First-principles data

rutile SnO2 in P42/mnm, interstitial H, charge +1, no free-carrier scattering, 1e20 defects/cm³, averaged over directions / PBEsol (partly with r2SCAN force constants) + T-matrix and Boltzmann transport (remark: the same calculation in r2SCAN missed its lab check on dopants that give free carriers; the defect's scattering is probably a little low) / lattice thermal conductivity at room temperature with defect scattering from force-constant changes only (defect mass neglected): 33.8 W/mK
bare CoSi2(111), ending in a Si-Co-Si trilayer, O atom (bonded to C) of intact adsorbed CO, coverage 0.91 per nm² / PBEsol ΔSCF on r2SCAN+rVV10 geometries (remark: its lab check passed, but had no case like this) / O 1s core-level binding energy relative to E_F (calibrated against one experimental peak): 532.03 eV
hydroxylated (111)-oriented MgO slab with 13.1 bridged OH groups per nm², S atom (in C2H5S, which has no bond to the surface; bonded to C) of the adsorbed product of the step OH* + EtSH → SEt* + H2O, adsorbate coverage of 1.09 per nm² / PBEsol ΔSCF on r2SCAN+rVV10 geometries (remark: not checked against measurements; the product may have lower forms) / S 2p3/2 core-level shift relative to S bonded to H and C in gas-phase ethanethiol: -5.01 eV
neutral Li atom interacting with a neutral Ag atom in vacuum, lowest-energy state found, with respect to the isolated atoms / scalar-relativistic PBE0 (remark: not checked against measurements) / E_int at R = 0.35 Å: 832.7 eV / E_int at R = 0.4 Å: 584.1 eV / E_int at R = 0.45 Å: 420.2 eV / E_int at R = 0.5 Å: 309.9 eV / E_int at R = 0.6 Å: 179.9 eV / E_int at R = 0.7 Å: 110.3 eV
bond cleavage in isolated SiCl3(SH)⁻ giving SiCl3⁻ + SH / ωB97M-V//ωB97X-D3(BJ) (remark: not checked against measurements) / ΔE of dissociation at 0 K: 1.45 eV
layered hexagonal (held flat) AlN with Mg on 16.7% of the cation sites and Hf on 16.7% of the cation sites, stress-free, one quasi-random Al32Mg8Hf8N48 cell / LDA (remark: not checked against measurements) / cell length a: 3.395 Å / cell parameter c: 4.235 Å
amorphous In-Ga oxide (In:Ga = 1:1), O atom (bonded to 1 In and 2 Ga at 1.86 to 2.13 Å), defect-free, quenched sample 3 / HSE06 on r2SCAN geometries (remark: such values missed their lab check; a learned potential made the glass) / electric quadrupole coupling constant C_Q of the O-17 nucleus: 5.48 MHz
surface reaction RuCl4(ads) + BH2(ads) → RuCl3(ads) + BH2Cl(ads) on Ru(0001) / rev-vdW-DF2 (remark: this method puts whole depositions too far uphill) / ΔE_r (each adsorbed species calculated separately): 0.39 eV
3-cation-layer free-standing (0001) slab of hexagonal wurtzite GaN (P63mc), (2×2) surface cell, OH⁻ on the positive face and H⁺ on the negative face, 3 of each added per 35 Å² / r2SCAN+rVV10 (remark: the same calculation in HSE06 missed its lab check; sensitive to the arrangement of H; the k-mesh can miss a band edge) / E_vac − E_VBM(bulk) at the positive polar surface: 6.82 eV / E_vac − E_VBM(bulk) at the negative polar surface: 4.40 eV
monoclinic HfO2 in #14, Rh at the Hf position, μ_tot(q = -3) = 0 μB, μ_tot(q = -4) = 1 μB, q = -3 in a metastable atomic configuration / HSE (remark: a lower electronic state was found; one charge is never the lowest (negative U); the host also self-traps holes; such values missed their lab check) / 0 K emission peak width (FWHM) for capture of a VBM hole by the -4 charge state: 0.49 eV
amorphous SiO2 with 4.1 OH per nm², reaction OctPO3H2 → C8H18O3P* + H* (by O-H scission, opening one of the surface's Si-O bonds; OctPO3H2 = octylphosphonic acid), 2.90 nm² cell, gas at 10 Pa / transition-state theory on HSE06-D3(BJ)//r2SCAN+rVV10 (remark: r2SCAN+rVV10 missed its lab check on sticking probabilities; a lower path may exist; one patch of a glass that a learned potential made; the product can fall back, so it assumes a further step that takes 1 s; the slab has a lower form) / log10 of net reaction events per site per second at 150 °C, disregarding competing reactions: 0.8 / log10 of net reaction events per site per second at 250 °C, disregarding competing reactions: 0.5 / log10 of net reaction events per site per second at 350 °C, disregarding competing reactions: -1.8 / log10 of net reaction events per site per second at 450 °C, disregarding competing reactions: -4.0
reactant complex of the gas-phase ligand exchange Pt(CH3)3Cp + BH3 → PtH(CH3)2Cp + BH2CH3, in the singlet electronic state / ωB97X-D3(BJ) / B–C separation for the bond created by the reaction: 3.63 Å / bond order (Mayer) of the B–C bond formed on going from reactants to products: 0.00